First-principles data

| Compound | Symmetry | System | Functional | Remark | Result |
|---|---|---|---|---|---|
| AlGa₃In₄P₈ | Pm | point defect V_Ga⁰ (site 2 of 3), 32-atom host supercell | DFT (LDA) | doubtful | net spin moment of the cell 0.000 μB; largest spin moment on one atom 0.000 μB |
| cation-ordered rock salt lithium orthoniobate | - | point defect As_O (next to 5 Li and 1 Nb), 1 out of 16 | DFT (r2SCAN) | - | net spin moment of the cell 1 μB; largest spin moment on one atom 0.439 μB |
| AgRbC₂ (110) | P4/mmm | t_film = 15.8 Å | hybrid DFT (HSE06) | - | theoretical band gap 3.57 eV |
| In₂Zn₂S₅ | R3m | - | rVV10 | - | formation energy -0.72 eV per atom |